First-principles data

hexagonal Zr2BeP2 (space group #194), spin-orbit: if heavy / phonons alone in r2SCAN, at 300 K / phonon contribution to the electrical resistivity at 300 K at the r2SCAN level, with any spin-orbit coupling (SOC) correction included: 29.28 micro-ohm cm / electron mean free path λ at 300 K (r2SCAN, with any SOC correction): 8.5 nm
Sr4NiCu3 (space group P-6m2), spin-orbit: if heavy / phonons alone in r2SCAN, at 300 K / phonon contribution to the electrical resistivity at 300 K at the r2SCAN level, with any spin-orbit coupling (SOC) correction included: 15.07 micro-ohm cm / electron mean free path λ at 300 K (r2SCAN, with any SOC correction): 15.5 nm
alpha-ZrSi (space group Pnma), spin-orbit: if heavy / phonons alone in r2SCAN, at 300 K / phonon contribution to the electrical resistivity at 300 K at the r2SCAN level, with any spin-orbit coupling (SOC) correction included: 19.72 micro-ohm cm / electron mean free path λ at 300 K (r2SCAN, with any SOC correction): 17.1 nm
trigonal Ti2Ag5B2 (space group #164), spin-orbit: if heavy / phonons alone in r2SCAN, at 300 K / phonon contribution to the electrical resistivity at 300 K at the r2SCAN level, with any spin-orbit coupling (SOC) correction included: 11.12 micro-ohm cm / electron mean free path λ at 300 K (r2SCAN, with any SOC correction): 16.6 nm
rhombohedral Sc2Mg12N3 (space group #166), spin-orbit: if heavy / phonons alone in r2SCAN, at 300 K / phonon contribution to the electrical resistivity at 300 K at the r2SCAN level, with any spin-orbit coupling (SOC) correction included: 10.86 micro-ohm cm / electron mean free path λ at 300 K (r2SCAN, with any SOC correction): 17.7 nm
zeta-Nb4C3, spin-orbit: if heavy / phonons alone in r2SCAN, at 300 K / phonon contribution to the electrical resistivity at 300 K at the r2SCAN level, with any spin-orbit coupling (SOC) correction included: 30.30 micro-ohm cm / electron mean free path λ at 300 K (r2SCAN, with any SOC correction): 7.1 nm
MgCoAl4 (space group Pmma), spin-orbit: if heavy / phonons alone in r2SCAN, at 300 K / phonon contribution to the electrical resistivity at 300 K at the r2SCAN level, with any spin-orbit coupling (SOC) correction included: 14.42 micro-ohm cm / electron mean free path λ at 300 K (r2SCAN, with any SOC correction): 16.0 nm
tetragonal Ta3Os (space group #123), spin-orbit: if heavy / the Boltzmann equation for a metal (on r2SCAN's electron-phonon coupling, with PBEsol's spin-orbit correction) / phonon contribution to the electrical resistivity at 300 K at the r2SCAN level, with any spin-orbit coupling (SOC) correction included: 8.00 micro-ohm cm / ρ_ph(300 K) along the best-conducting direction (r2SCAN, SOC-corrected where applicable): 6.89 micro-ohm cm / resistivity anisotropy ρ_max/ρ_min (r2SCAN, with any spin-orbit correction): 1.72 / electron mean free path λ at 300 K (r2SCAN, with any SOC correction): 18.2 nm / electron Drude lifetime τ_D at T = 300 K from r2SCAN, with spin–orbit correction if any: 21.3 fs / line resistivity at 8 nm linewidth and 300 K (square cross-section, r2SCAN with any spin-orbit coupling correction): 24.8 micro-ohm cm
CaLaGa4 (space group P6/mmm), spin-orbit: if heavy / phonons alone in r2SCAN, at 300 K / phonon contribution to the electrical resistivity at 300 K at the r2SCAN level, with any spin-orbit coupling (SOC) correction included: 51.82 micro-ohm cm / electron mean free path λ at 300 K (r2SCAN, with any SOC correction): 6.3 nm
KBaCu2Sb2 (space group P-3m1), spin-orbit: if heavy / the Boltzmann equation for a metal (on r2SCAN's electron-phonon coupling, with PBEsol's spin-orbit correction) / phonon contribution to the electrical resistivity at 300 K at the r2SCAN level, with any spin-orbit coupling (SOC) correction included: 21.75 micro-ohm cm / phonon contribution to the resistivity at T = 300 K along the best-conducting axis: 14.50 micro-ohm cm / ratio of the largest to the smallest principal resistivity: 1614.03 / electron mean free path λ at 300 K (r2SCAN, with any SOC correction): 17.8 nm / electron Drude lifetime τ_D at T = 300 K from r2SCAN, with spin–orbit correction if any: 21.5 fs / line resistivity at 8 nm linewidth and 300 K (square cross-section, r2SCAN with any spin-orbit coupling correction): 27.5 micro-ohm cm
tetragonal NbMo3N (space group #129), spin-orbit: if heavy / phonons alone in r2SCAN, at 300 K / phonon contribution to the electrical resistivity at 300 K at the r2SCAN level, with any spin-orbit coupling (SOC) correction included: 13.50 micro-ohm cm / electron mean free path λ at 300 K (r2SCAN, with any SOC correction): 20.5 nm
hexagonal Sc3SiB5 (space group #189), spin-orbit: if heavy / phonons alone in r2SCAN, at 300 K / phonon contribution to the electrical resistivity at 300 K at the r2SCAN level, with any spin-orbit coupling (SOC) correction included: 10.82 micro-ohm cm / electron mean free path λ at 300 K (r2SCAN, with any SOC correction): 12.6 nm
rhombohedral Ca2N (space group #166), spin-orbit: if heavy / phonons alone in r2SCAN, at 300 K / phonon contribution to the electrical resistivity at 300 K at the r2SCAN level, with any spin-orbit coupling (SOC) correction included: 9.83 micro-ohm cm / electron mean free path λ at 300 K (r2SCAN, with any SOC correction): 34.1 nm
Ni3ZnSi2 (space group P6/mmm), spin-orbit: if heavy / phonons alone in r2SCAN, at 300 K / phonon contribution to the electrical resistivity at 300 K at the r2SCAN level, with any spin-orbit coupling (SOC) correction included: 15.64 micro-ohm cm / electron mean free path λ at 300 K (r2SCAN, with any SOC correction): 7.2 nm
β1-Ni3Si, spin-orbit: if heavy / phonons alone in r2SCAN, at 300 K / phonon contribution to the electrical resistivity at 300 K at the r2SCAN level, with any spin-orbit coupling (SOC) correction included: 36.36 micro-ohm cm / electron mean free path λ at 300 K (r2SCAN, with any SOC correction): 9.5 nm
rhombohedral NaCa2C6S2 (space group #160), spin-orbit: if heavy / phonons alone in r2SCAN, at 300 K / phonon contribution to the electrical resistivity at 300 K at the r2SCAN level, with any spin-orbit coupling (SOC) correction included: 10.22 micro-ohm cm / electron mean free path λ at 300 K (r2SCAN, with any SOC correction): 29.9 nm
orthorhombic CsIn2SbAs (space group #59), spin-orbit: if heavy / the Boltzmann equation for a metal (on r2SCAN's electron-phonon coupling, with PBEsol's spin-orbit correction) / phonon contribution to the electrical resistivity at 300 K at the r2SCAN level, with any spin-orbit coupling (SOC) correction included: 48.51 micro-ohm cm / phonon contribution to the resistivity at T = 300 K along the best-conducting axis: 23.32 micro-ohm cm / ratio of the largest to the smallest principal resistivity: 168.29 / electron mean free path λ at 300 K (r2SCAN, with any SOC correction): 8.6 nm / electron Drude lifetime τ_D at T = 300 K from r2SCAN, with spin–orbit correction if any: 8.2 fs / line resistivity at 8 nm linewidth and 300 K (square cross-section, r2SCAN with any spin-orbit coupling correction): 38.5 micro-ohm cm
Sc7O8 (space group Fm-3m), spin-orbit: if heavy / phonons alone in r2SCAN, at 300 K / phonon contribution to the electrical resistivity at 300 K at the r2SCAN level, with any spin-orbit coupling (SOC) correction included: 33.54 micro-ohm cm / electron mean free path λ at 300 K (r2SCAN, with any SOC correction): 4.4 nm
ScZr3Ru4 (space group Im-3m), spin-orbit: if heavy / phonons alone in r2SCAN, at 300 K / phonon contribution to the electrical resistivity at 300 K at the r2SCAN level, with any spin-orbit coupling (SOC) correction included: 3.86 micro-ohm cm / electron mean free path λ at 300 K (r2SCAN, with any SOC correction): 41.4 nm
tetragonal Sc3CoGa11 (space group #123), spin-orbit: if heavy / phonons alone in r2SCAN, at 300 K / phonon contribution to the electrical resistivity at 300 K at the r2SCAN level, with any spin-orbit coupling (SOC) correction included: 19.37 micro-ohm cm / electron mean free path λ at 300 K (r2SCAN, with any SOC correction): 7.8 nm
trigonal Ti2CH2 (space group #164), spin-orbit: if heavy / phonons alone in r2SCAN, at 300 K / phonon contribution to the electrical resistivity at 300 K at the r2SCAN level, with any spin-orbit coupling (SOC) correction included: 8.02 micro-ohm cm / electron mean free path λ at 300 K (r2SCAN, with any SOC correction): 24.9 nm
orthorhombic PdCuAl3 (space group #63), spin-orbit: if heavy / phonons alone in r2SCAN, at 300 K / phonon contribution to the electrical resistivity at 300 K at the r2SCAN level, with any spin-orbit coupling (SOC) correction included: 8.19 micro-ohm cm / electron mean free path λ at 300 K (r2SCAN, with any SOC correction): 21.3 nm
cubic TiCo4Be3 (space group #229), spin-orbit: if heavy / phonons alone in r2SCAN, at 300 K / phonon contribution to the electrical resistivity at 300 K at the r2SCAN level, with any spin-orbit coupling (SOC) correction included: 8.27 micro-ohm cm / electron mean free path λ at 300 K (r2SCAN, with any SOC correction): 14.8 nm
V2AlC MAX phase, spin-orbit: if heavy / phonons alone in r2SCAN, at 300 K / phonon contribution to the electrical resistivity at 300 K at the r2SCAN level, with any spin-orbit coupling (SOC) correction included: 18.59 micro-ohm cm / electron mean free path λ at 300 K (r2SCAN, with any SOC correction): 7.0 nm
tetragonal ScHf2ZrN4 (space group #123), spin-orbit: if heavy / the Boltzmann equation for a metal (on r2SCAN's electron-phonon coupling, with PBEsol's spin-orbit correction) / phonon contribution to the electrical resistivity at 300 K at the r2SCAN level, with any spin-orbit coupling (SOC) correction included: 15.79 micro-ohm cm / phonon contribution to the resistivity at T = 300 K along the best-conducting axis: 14.59 micro-ohm cm / ratio of the largest to the smallest principal resistivity: 1.30 / electron mean free path λ at 300 K (r2SCAN, with any SOC correction): 6.0 nm / electron Drude lifetime τ_D at T = 300 K from r2SCAN, with spin–orbit correction if any: 5.7 fs / line resistivity at 8 nm linewidth and 300 K (square cross-section, r2SCAN with any spin-orbit coupling correction): 23.3 micro-ohm cm
rhombohedral BaLaSe2 (space group #166), spin-orbit: if heavy / phonons alone in r2SCAN, at 300 K / phonon contribution to the electrical resistivity at 300 K at the r2SCAN level, with any spin-orbit coupling (SOC) correction included: 27.80 micro-ohm cm / electron mean free path λ at 300 K (r2SCAN, with any SOC correction): 7.9 nm
hexagonal Zr3Be4Se (space group #187), spin-orbit: if heavy / phonons alone in r2SCAN, at 300 K / phonon contribution to the electrical resistivity at 300 K at the r2SCAN level, with any spin-orbit coupling (SOC) correction included: 37.06 micro-ohm cm / electron mean free path λ at 300 K (r2SCAN, with any SOC correction): 7.9 nm
ScTaCN (space group P4/nmm), spin-orbit: if heavy / the Boltzmann equation for a metal (on r2SCAN's electron-phonon coupling, with PBEsol's spin-orbit correction) / phonon contribution to the electrical resistivity at 300 K at the r2SCAN level, with any spin-orbit coupling (SOC) correction included: 28.35 micro-ohm cm / phonon contribution to the resistivity at T = 300 K along the best-conducting axis: 19.48 micro-ohm cm / ratio of the largest to the smallest principal resistivity: 16.26 / electron mean free path λ at 300 K (r2SCAN, with any SOC correction): 6.9 nm / electron Drude lifetime τ_D at T = 300 K from r2SCAN, with spin–orbit correction if any: 7.4 fs / line resistivity at 8 nm linewidth and 300 K (square cross-section, r2SCAN with any spin-orbit coupling correction): 32.8 micro-ohm cm
cubic TiTc2Sb (space group #225), spin-orbit: if heavy / the Boltzmann equation for a metal (on r2SCAN's electron-phonon coupling, with PBEsol's spin-orbit correction) / phonon contribution to the electrical resistivity at 300 K at the r2SCAN level, with any spin-orbit coupling (SOC) correction included: 11.92 micro-ohm cm / ρ_ph(300 K) along the best-conducting direction (r2SCAN, SOC-corrected where applicable): 11.92 micro-ohm cm / resistivity anisotropy ρ_max/ρ_min (r2SCAN, with any spin-orbit correction): 1.00 / electron mean free path λ at 300 K (r2SCAN, with any SOC correction): 11.0 nm / electron Drude lifetime τ_D at T = 300 K from r2SCAN, with spin–orbit correction if any: 22.9 fs / line resistivity at 8 nm linewidth and 300 K (square cross-section, r2SCAN with any spin-orbit coupling correction): 22.7 micro-ohm cm
rhombohedral NaIn2Se2 (space group #166), spin-orbit: if heavy / phonons alone in r2SCAN, at 300 K / phonon contribution to the electrical resistivity at 300 K at the r2SCAN level, with any spin-orbit coupling (SOC) correction included: 119.05 micro-ohm cm / electron mean free path λ at 300 K (r2SCAN, with any SOC correction): 4.1 nm
cubic Y4SiSe3 (space group #221), spin-orbit: if heavy / phonons alone in r2SCAN, at 300 K / phonon contribution to the electrical resistivity at 300 K at the r2SCAN level, with any spin-orbit coupling (SOC) correction included: 25.70 micro-ohm cm / electron mean free path λ at 300 K (r2SCAN, with any SOC correction): 8.0 nm
Sc2GaAl (space group Fm-3m), spin-orbit: if heavy / phonons alone in r2SCAN, at 300 K / phonon contribution to the electrical resistivity at 300 K at the r2SCAN level, with any spin-orbit coupling (SOC) correction included: 19.84 micro-ohm cm / electron mean free path λ at 300 K (r2SCAN, with any SOC correction): 10.3 nm